Simulation summary

| compound | space group | functional | remark | result |
|---|---|---|---|---|
| LiAg2F6 | C2/c | HSEsol | - | largest atomic magnetic moment 0.96 Bohr magnetons; saturation magnetization 0.00 T; magnetic energy difference ΔE = E_other − EFM (lowest-energy other order) -68 meV per magnetic atom |
| BiRu₂O₅ | #62 | r2SCAN+rVV10 | - | largest atomic magnetic moment 0.13 Bohr magnetons; saturation magnetization 0.00 T; magnitude of the spin polarisation of the Fermi-level density of states 0.00 % |
| V₂ZnSn₂ | #12 | r2SCAN | - | largest atomic magnetic moment 1.59 Bohr magnetons; saturation magnetization 0.00 T; magnitude of the spin polarisation of the Fermi-level density of states 0.00 %; magnetic energy difference ΔE = E_other − EFM (lowest-energy other order) -48 meV per magnetic atom |
| Co₂Al₂S₅ | #13 | r2SCAN+rVV10 | - | largest atomic magnetic moment 1.63 Bohr magnetons; saturation magnetization 0.00 T; magnitude of the spin polarisation of the Fermi-level density of states 0.00 % |
| sodium manganese trifluoride | #62 | r2SCAN+U | - | largest atomic magnetic moment 4.25 Bohr magnetons; saturation magnetization 0.00 T; magnetic energy difference ΔE = E_other − EFM (lowest-energy other order) -22 meV per magnetic atom |
| Cd3CoFeCr7S16 | P63mc | r2SCAN | - | largest atomic magnetic moment 3.77 Bohr magnetons; saturation magnetization 0.00 T; magnetic energy difference ΔE = E_other − EFM (lowest-energy other order) -67 meV per magnetic atom |
| Li₂CuFeRh₄O₉ | #160 | r2SCAN+U | the magnetic order is undecided | largest atomic magnetic moment 3.62 Bohr magnetons; saturation magnetization 0.00 T |
| GdZrO₄ | #12 | r2SCAN+rVV10 | - | largest atomic magnetic moment 6.82 Bohr magnetons; saturation magnetization 0.00 T; magnetic energy difference ΔE = E_other − EFM (lowest-energy other order) -2 meV per magnetic atom |